Calculations on ordered MgGa0.5Al0.5 (P2_1/m) with DFT-r2SCAN yield an unscreened Drude plasma frequency ħω_p of 6.30 eV, a smallest principal value of unscreened ħω_p of 4.54 eV, a lowest plasmon energy ħω_pl of 13.04 eV, a solar absorptivity of the opaque material of 33 %, a fraction of daylight transmitted by a 10-nm-thick film of 8 % and a width of the hyperbolic region of 0.24 eV.
Calculations on ordered HfTe1.5S0.5 (C2/m) with r2SCAN+rVV10 yield a second-order elastic constant C11 of 25.8 GPa, a second-order elastic constant C12 of 11.1 GPa, a second-order elastic constant C13 of 26.9 GPa, a second-order elastic constant C22 of 80.7 GPa, a second-order elastic constant C23 of 13.1 GPa and a second-order elastic constant C33 of 48.4 GPa.
Calculations on PrH2Cl (R-3m) with r2SCAN+rVV10 (remark: 4f levels left out) yield an energy above the convex hull of 0.0 meV atom⁻¹ and a density ρ of 4.48 g cm⁻³.
With r2SCAN shifted to the HSE06 gap, we obtain for lead copper neptunium sulfide (Pb2CuNpS5) (Cmc2_1) a refractive index for 589 nm light polarised parallel to the a-axis of 2.85, an index of refraction along b at a wavelength of 589 nm of 3.11 and a refractive index along the c axis at 589 nm of 3.03.
Calculations on intermetallic SrCa2Cu9 (R-3m) with DFT-r2SCAN yield a ħω_p of 4.16 eV, a root mean square (RMS) electron velocity on the Fermi surface of 4.94 ×10⁵ m/s, a product of electrical resistivity ρ and carrier mean free path λ of 16.2 ×10⁻¹⁶ Ω m², a lowest plasma frequency ωp of 3.85 eV, a largest principal plasma frequency of 4.73 eV and an electrical resistivity times electron mean free path (ρ·λ) for transport along the best axis of 13.8 ×10⁻¹⁶ Ω m².
With r2SCAN+rVV10, we obtain for thallium holmium plutonium sulfide (Tl4Ho3PuS8) (R-3m) a minimum holmium–sulfur bond distance d_min of 2.73 Å, a minimum plutonium–sulfur bond distance d_min of 2.78 Å and a minimum thallium–sulfur bond distance d_min of 3.18 Å.
With r2SCAN+U, we obtain for copper chromium fluoride (Cu2CrF6) (Pnnm) a volume per atom of 12.7 Å³ per atom.
With r2SCAN+U, we obtain for sodium iron ruthenium oxide (Na2FeRuO6) (P2_1/c) a magnetic moment per atom of 0.40 μB per atom.
Calculations on sodium copper neptunium selenide (NaCuNpSe3) (Cmcm) with DFT-r2SCAN yield a zz component of the Na electric-field-gradient tensor in its principal axis system of -0.25 ×10²¹ V/m², a Na quadrupolar asymmetry parameter ηQ of 0.79, an absolute value of the nuclear quadrupole coupling constant of sodium of 0.639 MHz, a maximum sodium nuclear quadrupole resonance (NQR) frequency of 0.351 MHz, a zz component of the Cu electric-field-gradient tensor in its principal axis system of -0.49 ×10²¹ V/m² and a Cu quadrupolar asymmetry parameter ηQ of 0.72.
Calculations on MoAl (Fd-3m) with DFT-r2SCAN yield a wavelength of the dip in reflectivity of 520 nm and a R at the reflectance dip of 44 %.
With DFT-r2SCAN, we obtain for SrPtIn (Pnma) a shear modulus of 27.5 GPa, an elastic modulus (E) of 73.1 GPa, a Poisson's ratio of 0.33, a density ρ of 8.98 g cm⁻³, a bulk modulus of 70.4 GPa and a universal anisotropy index (5G_V/GR + KV/KR − 6) of 0.40.
With r2SCAN + spin-orbit coupling, we obtain for Al4As2O9 (Pbam) a hole-band spin splitting of 0.00 meV, a k-linear spin-splitting coefficient of the valence band of 0.00 eV Å, a magnitude of the conduction-band spin splitting of 0.00 meV and a spin-splitting coefficient αCB of 0.00 eV Å.
Calculations on Ba3C3N3Ru (P6_3/m) with DFT-r2SCAN yield a n(Ba 5p) per atom summed over filled states of 5.9, an EF-referenced center of mass of the occupied Ba 5p partial DOS of -13.70 eV, a n(Ru 4d) per atom summed over filled states of 7.4, an EF-referenced center of mass of the occupied Ru 4d partial DOS of -2.38 eV, a n(C 2p) per atom summed over filled states of 2.7 and an EF-referenced center of mass of the occupied C 2p partial DOS of -5.40 eV.
With DFT-r2SCAN, we obtain for intermetallic YCuAu (P-6m2) an unscreened Drude plasma frequency ħω_p of 5.40 eV, a smallest principal value of unscreened ħω_p of 4.30 eV, a lowest plasmon energy ħω_pl of 4.74 eV, an extent of the optically clear region above the plasmon energy of 0.00 eV, a plasmonic quality factor −ε1/ε2 at 633 nm of 1.3 and a solar absorptivity of the opaque material of 31 %.
With DFT-r2SCAN, we obtain for Cu6IO8Br (Fm-3m) a n(O 2p) per atom summed over filled states of 5.0 and a centroid of the occupied O 2p PDOS (E_VBM = 0) of -4.54 eV.
Calculations on rubidium actinium zirconium oxide (Rb3Ac3ZrO8) (R-3m) with DFT-r2SCAN yield a mn* parallel to the (001) plane of 0.57 m_e and an electron effective mass along c of 0.61 m_e.
With DFT-r2SCAN, we obtain for intermetallic IrPdAl2 (P4/mmm) an imaginary part of the interband dielectric function at 0.5 eV of 36, an imaginary part of the interband dielectric function at 0.75 eV of 26, an imaginary part of the interband dielectric function at 1 eV of 11, an imaginary part of the interband dielectric function at 1.25 eV of 10, an imaginary part of the interband dielectric function at 1.5 eV of 10 and an imaginary part of the interband dielectric function at 2 eV of 13.
With r2SCAN shifted to the HSE06 gap + spin-orbit coupling, we obtain for Bi2Te3 (Fmm2) a calculated absorption onset relative to the band gap of 0.02 eV, a direct absorption onset at α = 10 μm⁻¹ of 1.01 eV, a direct contribution to the absorption coefficient at 589 nm of 76 per μm and a η_max of an ideal 0.5 μm thick solar cell (direct transitions only) of 3.5 %.
With r2SCAN+rVV10, we obtain for C5H10N2O8Zn (P-1) an energy above the convex hull of 120 meV atom⁻¹, an atomization energy per atom of 4.53 eV per atom and a density ρ of 2.02 g cm⁻³.
With DFT-r2SCAN, we obtain for Ti4CrC5 (R-3m) a volume per atom of 9.8 Å³ per atom.
With DFT-r2SCAN, we obtain for silver zinc gallium sulfide (AgZn3GaS5) (P1) a second-order elastic constant C44 of 27.7 GPa, a second-order elastic constant C55 of 25.5 GPa, a second-order elastic constant C66 of 24.6 GPa, a second-order elastic constant C14 of -0.1 GPa, a second-order elastic constant C15 of 0.0 GPa and a second-order elastic constant C16 of 0.1 GPa.
With DFT-r2SCAN, we obtain for intermetallic HfNiPtCu (I-4m2) an ε1 at 633 nm of 6.2 and an imaginary dielectric function ε2(633 nm) of 24.
Calculations on C10H2F4 (P2_1/c) with DFT-HSE06 yield a calculated electronic band gap of 3.72 eV.
With r2SCAN+rVV10, we obtain for Ba3BiCl3O3 (Pnma) an energy above the convex hull of 0.0 meV atom⁻¹, an atomization energy per atom of 4.86 eV per atom, a density ρ of 5.11 g cm⁻³ and a formation energy E_f calculated with spin–orbit coupling (SOC) of -2.659 eV per atom.
Calculations on FHNa2 (R-3m) with DFT-HSE06 yield a calculated smallest direct gap of 6.23 eV and a calculated E_gap with SO coupling of 4.78 eV.
With DFT-r2SCAN, we obtain for actinium zinc tantalum oxide (AcZnTaO5) (C2/c) a heat of formation of -3.02 eV per atom.
Calculations on Y3SbSe2 (P-3m1) with r2SCAN+rVV10 yield an unscreened Drude plasma frequency ħω_p of 4.24 eV, a smallest principal value of unscreened ħω_p of 3.73 eV, a lowest plasmon energy ħω_pl of 1.72 eV, an extent of the optically clear region above the plasmon energy of 0.00 eV, a solar absorptivity of the opaque material of 51 % and a fraction of daylight transmitted by a 10-nm-thick film of 59 %.
Calculations on magnesium hafnium zirconium nitride (MgHf2ZrN4) (Imma) with DFT-r2SCAN yield a wavelength of the dip in reflectivity of 450 nm and a R at the reflectance dip of 5 %.
With DFT-r2SCAN, we obtain for lutetium hafnium hydride (LuHfH4) (P4/mmm) a zz component of the Lu electric-field-gradient tensor in its principal axis system of -1.27 ×10²¹ V/m², a Lu quadrupolar asymmetry parameter ηQ of 0.00, an absolute value of the nuclear quadrupole coupling constant of lutetium of 107 MHz, a maximum lutetium nuclear quadrupole resonance (NQR) frequency of 22.9 MHz, a zz component of the Hf electric-field-gradient tensor in its principal axis system of 0.08 ×10²¹ V/m² and a Hf quadrupolar asymmetry parameter ηQ of 0.00.
With DFT-r2SCAN, we obtain for Ti4C2AsSe (P-6m2) a Ti 3d PDOS at EF (states/eV/Ti atom) of 0.66, a C 2p PDOS at EF (states/eV/C atom) of 0.058, an As 4s PDOS at EF (states/eV/As atom) of 0.010, an As 4p PDOS at EF (states/eV/As atom) of 0.30 and a Se 4p PDOS at EF (states/eV/Se atom) of 0.068.
Calculations on Ni12Pt2Ge7 (P-6) with DFT-r2SCAN yield a minimum nickel–germanium bond distance d_min of 2.29 Å and a minimum platinum–germanium bond distance d_min of 2.72 Å.
With DFT-r2SCAN, we obtain for Gd3AlO (Pm-3m) a n(Gd 5d) per atom summed over filled states of 2.1, an EF-referenced center of mass of the occupied Gd 5d partial DOS of -2.15 eV, a n(Gd 4f) per atom summed over filled states of 7.0, an EF-referenced center of mass of the occupied Gd 4f partial DOS of -5.62 eV, a n(Al 3p) per atom summed over filled states of 2.3 and an EF-referenced center of mass of the occupied Al 3p partial DOS of -1.81 eV.